DFT results

Within GGA-PBEsol, LaTiNO2 in I2_12_12_1, orthorhombic (+2% isotropic strain within the (001) plane) is found to have a volume per atom of 12.4 Å³/atom.